DFT results

## trigonal Ba3ZnRuIrO9 (P-3m1)
r2SCAN results
site-averaged Ru spin moment (incl. induced contributions): 2.72 μ_B
site-averaged Ir spin moment (incl. induced contributions): 1.69 μ_B

## monoclinic Ba2Pd6ZnGa (C2/m)
r2SCAN results
free-carrier plasma frequency: 3.63 eV
√⟨v_F²⟩: 6.14 ×10⁵ m/s
product of electrical resistivity ρ and carrier mean free path λ: 23.4 ×10⁻¹⁶ Ω m²
min. plasma freq.: 3.16 eV
highest plasma frequency ωp in any direction: 4.04 eV
resistivity scaling figure of merit ρλ for the best axis: 18.9 ×10⁻¹⁶ Ω m²

## tetragonal La5Sn2N2 (P4/mmm)
r2SCAN+rVV10 results
enthalpy of formation: -1.2 eV atom⁻¹

## tetragonal Pd2Pt (I4/mmm)
r2SCAN results
number of electrons in occupied 4d states per Pd atom: 9.2
centre of gravity of the occupied Pd 4d states with respect to the Fermi energy: -2.72 eV
number of electrons in occupied 5d states per Pt atom: 8.9
centre of gravity of the occupied Pt 5d states with respect to the Fermi energy: -3.12 eV

## NiInTe2 (I-42d)
HSE06 results
largest absolute integrated magnetization in any Ni atomic sphere: 0.93 μ_B

## orthorhombic BiAuO3 (Pbcm)
r2SCAN results
cell volume per atom: 15 Å^3/atom

## monoclinic SrHf(AsO4)2 (C2/m)
r2SCAN results
electron m* (∥ b): 0.51 m_0
electron effective mass along a: 0.90 m_0
effective electron mass along c*: 4.0 m_0

## monoclinic Ti2Ta2Nb3 (C2/m)
r2SCAN results
ρλ along the worst axis: 9.58 ×10⁻¹⁶ Ω m²

## tetragonal CeRhSiH (P4/nmm)
HSE06 results
largest absolute integrated magnetization in any Ce atomic sphere: 0.94 μ_B

## monoclinic Y2CoSi (P2_1/m)
r2SCAN results
net magnetic moment μ: 0.0 μ_B/atom

## Hf3Ru2Ag (P4/mmm)
r2SCAN results
average interband ε₂ between 800 and 2500 nm: 30

## orthorhombic CuZn3 (Cmcm)
r2SCAN results
average net Bader charge per Cu atom: -0.17 e
average net Bader charge per Zn atom: 0.06 e